DFT results

At the RPBE//rev-vdW-DF2 level, the reaction Ir(acac)3* → Ir(CH3C(O)CC(CH3)O)(acac)2* + H* on Ir(211) predosed with 2.2 Si per nm² (1.82 nm² cell, acac: acetylacetonate) (remark: the barrier may be far too high, as the path may not begin at the reactant's lowest pose; the clean surface was searched harder than the layer) shows a transition-state destabilization relative to the clean surface, both energies referenced to the gas (positive = less stable) of 0.01 eV. At the RPBE//rev-vdW-DF2 level, the reaction Ru(dmbd)(CO)3* → Ru(CH3C(CH)C(CH2)CH3)(CO)3* + H* on Ru(0001) precovered with 3.8 CO per nm² (1.59 nm² cell, dmbd: 2,3-dimethylbutadiene) (remark: the clean surface's value is doubtful) shows a transition-state destabilization relative to the clean surface, both energies referenced to the gas (positive = less stable) of 0.68 eV. According to optB88-vdW//rev-vdW-DF2, the reaction (CH3)3CNH2* → CH3C(CH2)(CH3)NH2* + H* on Mo(110) precovered with 1.1 PhMe per nm² (1.75 nm² cell) (remark: the same calculation in rev-vdW-DF2 missed its lab check on clean surfaces' barriers; the clean surface's cell may differ in width) has a transition-state destabilization relative to the clean surface, both energies referenced to the gas (positive = less stable) of 0.14 eV. According to RPBE//rev-vdW-DF2, the reaction Rh(acac)(CO)2* → Rh(acac)(CO)* + CO* on Rh(211) precovered with 5.6 Al per nm² (1.78 nm² cell, acac: acetylacetonate) (remark: the clean surface's value is doubtful; it binds differently on the clean surface) has a transition-state destabilization relative to the clean surface, both energies referenced to the gas (positive = less stable) of -0.96 eV.